DFT results

clean Ru(0001), surface Ru atom (bonded to 9 Ru, and to F of the adsorbate; level with the adsorbate-free surface's top heavy atom; one of 8 alike) beside the adsorbed product of the step WF5* → WF4* + F* (earlier: WF6 dissociates at its bond to F), surface coverage 0.99 nm⁻² by r²SCAN ΔSCF on r²SCAN+rVV10 geometries (remark: its lab check passed, but had no case like this; the product may have lower forms) → core-level Ru 3d5/2 binding energy (from the Fermi level, calibrated to one measured line) 279.74 eV, core-level Ru 3d5/2 binding-energy shift (relative to the substrate's own line) -0.25 eV, initial-state part of the Ru 3d5/2 shift (relative to the substrate's own line) -0.19 eV, final-state (screening) part of the Ru 3d5/2 shift (relative to the substrate's own line) -0.06 eV
pristine RuAl (110) facet, surface Ru atom (bonded to 6 Al and 4 Ru, and to Cl of the adsorbate; 0.1 Å above the adsorbate-free surface's top heavy atom; one of 2 alike) beside reacted SiH3Cl (split into SiH (on Ru), 2 × H (on Ru) and Cl (on Al and Ru)), surface coverage 1.00 nm⁻² by RPBE ΔSCF on r²SCAN+rVV10 geometries (remark: its lab check passed, but had no case like this; its calibration, in a metal, may not carry over; other products may be lower) → core-level Ru 3d5/2 binding energy (from the Fermi level, calibrated to one measured line) 278.70 eV